Computed values

r2SCAN50 predicts that Ca₂CdZnSe₄ in Pmm2 has a computed bandgap of 4.92 eV.
PBEsol predicts that SnGe11 in C222 has an electronic DOS in a window of about ±0.4 eV centered on the Fermi energy of 0.051 states/eV per atom.
r2SCAN gives Cs₂TlCl₃ in Immm (remark: doubtful) a reciprocal of the direction-averaged inverse hole effective mass of 1.473 m_e.
r2SCAN+SOC predicts that NbIrSi in F-43m (remark: doubtful: it includes the strain energy of another functional's geometry) has a ΔEf of -0.85 eV per atom.
TPSSh predicts that InGaZnO₄ in R3m has a computed smallest direct gap of 2.295 eV. Measurements on InGaZnO4 (R-3m) find a band gap of 3.5 eV (single crystal).
r2SCAN gives K₂ScInO₄ in P6̄m2 (+2% biaxial strain parallel to (0001)) a conduction-band effective mass of 0.50 m_e.
PBEsol+DMFT gives RbMnSb in P4/nmm a largest persistent d-electron local moment in the paramagnet of 4.707 μB and a max. instantaneous d moment of 4.739 μB.
PBEsol gives BeCu₂GeS₄ in I4̄ (-1% biaxial strain parallel to (001)) a threshold energy for strong absorption (10 per micrometer) of 1.671 eV, an optical reflectivity at a wavelength of 589 nm of 29.77 %, a refractive index at 589 nm of 2.901, a k at 589 nm of 1.143, a refractive index at 193 nm of 2.479 and a k at 193 nm of 1.719.
r2SCAN gives Ti₃Te₄ in C2/m (pressure: 4.5 GPa) a computed bandgap of 0.00 eV.
PBEsol gives Fe3PtPdNi7 in Fmmm (Fmmm order with 100% unlike pairs) an electronic DOS in a window of about ±0.4 eV centered on the Fermi energy of 0.902 states/eV per atom, a spin polarisation in the vicinity of the Fermi level of -58.03 %, a largest local spin magnetic moment μ_spin of 3.034 μB and a configurational energy (Pmm2 ordering taken as zero) of -2.742 meV atom⁻¹.
r2SCAN gives PbFe₂F₆ in P3̄1m a computed bandgap of 0.00 eV.
HSE06 predicts that Ti₂RuNiAs₂ in I4̄2d has a density ρ of 7.204 g/cm3, an average nearest-neighbor distance of 2.459 Å, a lattice parameter along the a axis of 5.724 Å, a c of 11.41 Å and a mean distance between the arsenic site and the 10 closest atoms of 2.706 Å.